NaAuAl2Se4 (space group I-4) by PET-MAD-S 1.6 (machine-learned potential) (remark: doubtful: the cell and its end members may not have kept one structure) → alloy formation enthalpy from the I-42d parent compounds NaAlSe2 and AuAlSe2 13.26 meV per atom